First-principles data

1. CsBiGeS$_4$(100) slab in P2$_1$/c, terminated by BiS$_2$ over S, from the bulk band edges: HSE06 ionization potential (IP) 6.00 eV
2. calcium magnesium pyrophosphate(100) slab in P$\bar{1}$, terminated by O over O, from the bulk band edges: r2SCAN ionization potential (IP) 8.46 eV
3. C4H4BrCsN2O3 in P21/c, (001) surface, ending in H over O, from the bulk band edges: r2SCAN+rVV10 ionization potential (IP) 5.87 eV
4. ordered SnSe$_{0.75}$S$_{0.25}$(10$\bar{1}$) slab in Pm, terminated by Sn over Sn and Se, from the bulk band edges: HSE06 ionization potential (IP) 4.69 eV
5. HfTi2Ni4Sb4 in I-42m, (001) surface, ending in HfSb2 over 2 Ni, from the bulk band edges: r2SCAN ionization potential (IP) 4.75 eV
6. Cs$_3$YF$_6$(112) slab in I4/mmm, terminated by F over 2 F, from the bulk band edges: HSE06 ionization potential (IP) 8.42 eV
7. Ni$_3$Mo$_2$O$_8$(TeO$_3$) in C2/m, (11$\bar{1}$)-oriented surface, terminated by O over NiO, O and NiO$_2$, from the bulk band edges: r2SCAN+U ionization potential (IP) 6.93 eV
8. Cd$_2$ZnTe$_3$(101) slab in Cc, terminated by Te over Cd$_2$ZnTe, from the bulk band edges: r2SCAN+rVV10 ionization potential (IP) 5.45 eV
9. TlCl2 in I41/a, (001) surface, ending in Cl over Tl, from the bulk band edges: HSE06 ionization potential (IP) 7.92 eV
10. C9H7NaO7 in P-1, (010) surface, ending in H over O, from the bulk band edges: HSE06 ionization potential (IP) 6.49 eV
11. Na$_3$Y(CO$_3$)$_3$(010) slab in Ama2, terminated by O over O and NaCO, from the bulk band edges: r2SCAN ionization potential (IP) 6.42 eV
12. Sr2SeS in P4/mmm, (110) surface, ending in Sr2SeS over Sr2SeS, from the bulk band edges: HSE06 ionization potential (IP) 5.13 eV
13. AuSnF$_6$(212) slab in P$\bar{1}$, terminated by F over 2 F, from the bulk band edges: HSE06 ionization potential (IP) 9.57 eV
14. silver zinc pyrophosphate(100) slab in P4$_2$/mnm, terminated by AgO$_2$ over AgP$_2$O$_2$, from the bulk band edges: HSE06 ionization potential (IP) 8.08 eV
15. InNbF6 in Fm-3m, (110) surface, ending in 2 F over InNbF2, from the bulk band edges: HSE06 ionization potential (IP) 7.84 eV
16. K$_6$Ti$_2$O$_7$(001) slab in P2$_1$/c, terminated by O over K and TiO, from the bulk band edges: r2SCAN ionization potential (IP) 4.99 eV
17. Cu$_2$SiS$_3$(110) slab in Cmc2$_1$, terminated by CuSiS$_2$ over Cu$_2$S$_2$, from the bulk band edges: r2SCAN ionization potential (IP) 5.29 eV
18. TeSe$_5$(100) slab in C2, terminated by 2 Se over TeSe, from the bulk band edges: r2SCAN+rVV10 ionization potential (IP) 5.21 eV
19. ordered Ba$_{0.5}$Sr$_{0.5}$As(10$\bar{1}$0) slab in P$\bar{6}$2m, terminated by Ba over 2 As, from the bulk band edges: HSE06 ionization potential (IP) 3.15 eV
20. bismuth tantalate(100) slab in Pnc2, terminated by half a plane of Bi over O, from the bulk band edges: HSE06 ionization potential (IP) 5.67 eV
21. Ba$_2$PdO$_3$(110) slab in Immm, terminated by half a plane of O over Ba$_2$PdO$_2$, from the bulk band edges: r2SCAN ionization potential (IP) 3.59 eV
22. silver thioarsenate(100) slab in P$\bar{4}$3n, terminated by half a plane of Ag over 2 S, from the bulk band edges: HSE06 ionization potential (IP) 5.94 eV
23. LaCuW2O8 in P-1, (100) surface, ending in O over O and LaO, from the bulk band edges: r2SCAN ionization potential (IP) 4.73 eV
24. ZrAuIn(311) slab in F$\bar{4}$3m, terminated by Au over Zr, from the bulk band edges: HSE06 ionization potential (IP) 3.99 eV